First-principles data

1. Sr3HfTi2O9 (space group P4/mmm), -1% biaxial strain in the (100) plane: PBEsol E(ε) − E(0) 3.481 meV per atom, average in-plane stress (σxx + σyy)/2 (tensile > 0) -4.255 GPa
2. PbMgSeTe (space group P3m1), at a pressure of 4.5 GPa: LDA average electron effective mass 0.34 m0
3. Ru4Ge3Si (space group R3), under biaxial strain of -1.5% in the (0001) plane: PBE strain component in the direction normal to (0001) 0.942 %
4. ScGeSbTe4 (space group R3m), -1% biaxial strain in the (0001) plane: LDA (remark: doubtful) density of electronic states g(E) within roughly 0.2 eV on either side of the Fermi level 0.088 states/eV per atom